## CaBNO5 (space group P3121)
PBEsol results
hole effective mass mh* harmonically averaged over directions: 1.431 m₀

## C6H10Cl4N4Pd (space group P-1)
r²SCAN+rVV10 results
remark: doubtful
hole effective mass mh* harmonically averaged over directions: 4.960 m₀

## O (space group Cmme)
optB88-vdW results
hole effective mass mh* harmonically averaged over directions: 1.550 m₀

## AcLi3As2 (space group P-3m1)
PBEsol results
hole effective mass mh* harmonically averaged over directions: 0.348 m₀
G_Hill: 38.62 GPa
Young's modulus (Voigt–Reuss–Hill average): 92.58 GPa
elastic constant C11: 108.7 GPa
elastic constant C12: 18.05 GPa

## WTeO6 (space group Cmmm), -0.8% biaxial strain in the (100) plane
r2SCAN results
remark: doubtful
hole effective mass mh* harmonically averaged over directions: 1.645 m₀

## Ta3LiO8 (space group P21/c)
HSE06 results
remark: doubtful
hole effective mass mh* harmonically averaged over directions: 1.756 m₀

## ZnScInO4 (space group R3m), +1% biaxial strain in the (0001) plane
revTPSS results
hole effective mass mh* harmonically averaged over directions: 2.296 m₀

## Na5CsAs2 (space group Immm)
HSE06 results
remark: doubtful
hole effective mass mh* harmonically averaged over directions: 0.298 m₀

## C10H12Sb2O4 (space group P-1)
r²SCAN+D3(BJ) results
remark: doubtful
hole effective mass mh* harmonically averaged over directions: 4.659 m₀

## ZnAl2SnN4 (space group I-42m)
r2SCAN results
hole effective mass mh* harmonically averaged over directions: 0.494 m₀

## Mg2Ge2P3As (space group C2)
r2SCAN results
hole effective mass mh* harmonically averaged over directions: 0.284 m₀
G_Hill: 33.62 GPa
Young's modulus (Voigt–Reuss–Hill average): 86.63 GPa
Poisson's ratio (Voigt–Reuss–Hill average): 0.288
vL (polycrystal): 5.842 km s⁻¹

## As2S2Se (space group R-3m)
r²SCAN+D3(BJ) results
hole effective mass mh* harmonically averaged over directions: 0.443 m₀

## C12H30I4N2 (space group C2/m)
r2SCAN results
remark: doubtful
hole effective mass mh* harmonically averaged over directions: 2.906 m₀

## C5H6N2O4 (space group P-1), at 3 GPa
r²SCAN+D3(BJ)-ATM results
remark: doubtful
hole effective mass mh* harmonically averaged over directions: 7.931 m₀

## BiCuO2 (space group R-3m)
r2SCAN results
hole effective mass mh* harmonically averaged over directions: 1.255 m₀
G_Hill: 20.47 GPa
Young's modulus (Voigt–Reuss–Hill average): 57.80 GPa
elastic constant C11: 140.7 GPa
elastic constant C12: 72.01 GPa

## H4CuO2Cl2 (space group Pmna)
rev-vdW-DF2 results
hole effective mass mh* harmonically averaged over directions: 1.430 m₀
maximum site-projected spin moment: 0.584 μ_B